| Compound | Symmetry | Theory | Remark | Mixing energy relative to CsK₃Cl₄ and CsLi₃Cl₄ in the Cmmm structure [meV per atom] |
|---|---|---|---|---|
| ordered Cs₀.₂₅K₀.₅Li₀.₂₅Cl | Cmmm | r²SCAN+D3(BJ) | doubtful: the cell and its end members may not have kept one structure | -11.21 |